Calculated properties

[transition-state theory on rev-vdW-DF2//r2SCAN+rVV10] clean Co(0001), MoCl5 adsorbed on a full inhibitor layer of 3-hexyne (bound by hexyne → C6H9* + ½ H2; 3.4 per nm²), slab cell with a surface area of 1.47 nm² (remark: not checked against measurements; each molecule is taken to wait as the bound ion; the adsorbed precursor is ionized, so this holds only at about one per cell; with estimated vibrations): Arrhenius parameter Ea of molecular desorption at 400 °C = 1.22 eV, log10 of the molecular desorption rate constant in s⁻¹ at 250 °C = 5.1, log10 of the molecular desorption rate constant in s⁻¹ at 400 °C = 7.7, log10 of the molecular desorption rate constant in s⁻¹ at 550 °C = 9.4
[dielectric-dependent range-separated hybrid r2SCAN] W-vacancy defect in a free-standing WS2 monolayer (2H, tensile strain εxx = εyy = 2%) (remark: a charge is only barely stable; such values missed their lab check): (0/1+) defect level above the top of the valence band = 0.05 eV, (0/1+) defect level below the bottom of the conduction band = 2.37 eV, vacuum-aligned ε(+1/0) = -6.27 eV